Calculated properties

fluorinated ZnO(10$\bar{1}$0) surface of wurtzite, 11.9 F per nm², surface Zn atom (bonded to 3 F and O, and to Cl of the adsorbate; 1.4 Å below the adsorbate-free surface's top heavy atom) beside reacted SiH2Cl2 (split into ClFH2Si (with F from the slab, with no bond to the surface) and Cl (on Zn)), surface concentration Γ = 0.75 nm⁻² by r²SCAN ΔSCF on r²SCAN+rVV10 geometries (remark: its lab check passed, but had no case like this; the surface is metastable, as it has a lower form; its calibration, in a metal, may not carry over; other products may be lower) => core-level Zn 2p3/2 binding energy (from the vacuum level of the adsorbate-free surface, calibrated to one measured line) 1028.76 eV